{"compound": "short-circuited Mo(110)/Hf0.5Zr0.5O2(001)/Mo(110) capacitor with a polar Pca2_1 film", "system": "8 cation planes thick, ordered alloy, bcc Mo strained to fit the film, single domain, polarization counted from cubic fluorite, with Ge in place of all the outermost cations at its top interface, polarized away from the top interface, at the interface that the polarization points toward", "method": "r²SCAN+rVV10", "remark": "not checked against measurements; an interface reacted; the film became distorted at an interface; the film reconstructed here", "O(film)–Mo(electrode) contacts per unit interface area [per nm²]": 11.4, "closest O(film)···Mo(electrode) contact [Å]": 2.10, "average length of interfacial contacts between O atoms of the film and Mo atoms of the electrode [Å]": 2.17, "Hf(film)–Mo(electrode) contacts per unit interface area [per nm²]": 13.9, "closest Hf(film)···Mo(electrode) contact [Å]": 2.81, "average length of interfacial contacts between Hf atoms of the film and Mo atoms of the electrode [Å]": 3.32}